Within r²SCAN+rVV10, the reaction Si-C + HF → Si-F + H-C of one molecule with one Si-C bond in CH2-bridged OSG (SiCOH) with CH2 at 25% of the bridging sites (modeled as Si32C16O48H32) (at one 1.86 Å bond picked for a low transition state, with the attacked Si bonded to 2 O and 2 C, and the leaving C to 2 H and 2 Si at angles of 105°, 106° and 126° to the bond, in the product) (remark: the glass is a bond-switching model) is found to have an interatomic distance from the attacked Si center to the leaving-group C of 3.40 Å, a distance between the attacked Si and the F of the molecule of 1.60 Å, a F–H distance (F from the molecule, H the transferred atom) of 2.37 Å and a distance between the leaving C and the transferred H of 1.09 Å.
Within r²SCAN+rVV10, the reaction Si-CH3 + H2O → Si-OH + CH4 of one molecule with one Si-CH3 bond in hydrogenated amorphous silicon carbon nitride (SiCN:H) with 39 at.% H (model composition Si36N22C28H54) (at one 1.87 Å bond picked for a low transition state, with the attacked Si bonded to 2 N and 2 C, and the leaving C to 3 H and 1 Si at angles of 109°, 110° and 114° to the bond, with the molecule beside it, before it reacts) (remark: the glass is a bond-switching model) is found to have an interatomic distance from the attacked Si center to the leaving-group C of 1.86 Å, a distance between the attacked Si and the O of the molecule of 4.70 Å, an O–H distance (O from the molecule, H the transferred atom) of 0.99 Å and a distance between the leaving C and the transferred H of 3.89 Å.
The reaction Si-C + NH3 → Si-NH2 + H-C of one molecule with one Si-C bond in hydrogenated amorphous silicon carbide (SiC:H) with 42% H (modelled as Si40C44H60) (at one 1.88 Å bond picked as typical, with the attacked Si bonded to 4 C, and the leaving C to 2 H and 2 Si at angles of 107°, 108° and 111° to the bond, in the product) was studied in r²SCAN+rVV10 (remark: the glass is a bond-switching model), where its interatomic distance from the attacked Si center to the leaving-group C equals 3.28 Å, its distance between the attacked Si and the N of the molecule equals 1.73 Å, its N–H distance (N from the molecule, H the transferred atom) equals 2.52 Å and its distance between the leaving C and the transferred H equals 1.09 Å.
The reaction Si-CH3 + H2O → Si-OH + CH4 of one molecule with one Si-CH3 bond in OSG (SiCOH) with two methyl groups per three Si atoms (modeled as Si27C18O45H54) (at one 1.83 Å bond picked as typical, with the attacked Si bonded to 3 O and 1 C, and the leaving C to 3 H and 1 Si at angles of 108°, 111° and 113° to the bond, with the molecule beside it, before it reacts) was studied in r²SCAN+rVV10 (remark: the glass is a bond-switching model), where its interatomic distance from the attacked Si center to the leaving-group C equals 1.83 Å, its distance between the attacked Si and the O of the molecule equals 3.35 Å, its O–H distance (O from the molecule, H the transferred atom) equals 0.97 Å and its distance between the leaving C and the transferred H equals 4.36 Å.
Within r²SCAN+rVV10, the reaction Si-C + NH3 → Si-NH2 + H-C of one molecule with one Si-C bond in amorphous silicon oxycarbide with 9% C and no H (modelled as Si42C10O64) (at one 1.89 Å bond picked as typical, with the attacked Si bonded to 3 O and 1 C, and the leaving C to 4 Si at angles of 107°, 114° and 117° to the bond, with the molecule beside it, before it reacts) (remark: the glass is a bond-switching model; other bonds change too) is found to have an interatomic distance from the attacked Si center to the leaving-group C of 1.87 Å, a distance between the attacked Si and the N of the molecule of 3.08 Å, a N–H distance (N from the molecule, H the transferred atom) of 1.02 Å and a distance between the leaving C and the transferred H of 3.30 Å.